Simulation summary

formula  system  theory  remark  electron barrier (interface that the polarization points away from) [eV]  electron barrier (interface that the polarization points toward) [eV]  hole barrier (interface that the polarization points away from) [eV]  hole barrier (interface that the polarization points toward) [eV]
polar o-phase (Pca21) Hf₀.₅Zr₀.₅O₂(001) with RuAl(110) top and bottom contacts shorted together  8 cation planes thick, ordered alloy, CsCl-type RuAl strained to fit the film, abrupt single-domain model, polarization counted from cubic fluorite, with 1/2 O removed for each outermost cation at its top interface, polarized away from the top interface  r2SCAN+rVV10  the same calculation in HSE06 missed its lab check  1.42  1.78  3.20  2.84
(0001)-oriented wurtzite-type Ga₀.₆₇Sc₀.₃₃N between B-terminated ZrB₂(0001) electrodes at zero bias  abrupt-interface single-domain slab with 8 cation planes, minority cations forming ordered zigzag chains, film lattice imposed in plane on AlB₂-type ZrB₂  RPBE on r2SCAN+rVV10 geometries  the same calculation in HSE06 missed its lab check  1.17  2.08  2.02  1.11
a shorted capacitor of polar (Pca21) ZrO2 (001) between Ti-ended TiN(111) electrodes  8 cation planes thick, rock-salt TiN strained to fit the film, abrupt single-domain model, polarization counted from cubic fluorite, with 1/2 O added for each outermost cation at its top interface, polarized away from the top interface  TASK on r2SCAN+rVV10 geometries  the same calculation in HSE06 missed its lab check; a band edge is near the Fermi level in r2SCAN+rVV10, so carriers may spill into the film; electrons in the film probably pin an interface's barrier  0.68  0.10  4.45  5.03
Pca2_1 Hf₀.₅Zr₀.₅O₂(111) ferroelectric capacitor with Rh(111) electrodes under short-circuit boundary conditions  6 cation planes thick, ordered alloy, fcc Rh strained to fit the film, abrupt single-domain model, polarization counted from cubic fluorite, with 1 O removed for each outermost cation at its top interface, polarized toward the top interface  HSE06 band edges on the r2SCAN+rVV10 line-up  this method missed its lab check  2.32  1.77  3.41  3.96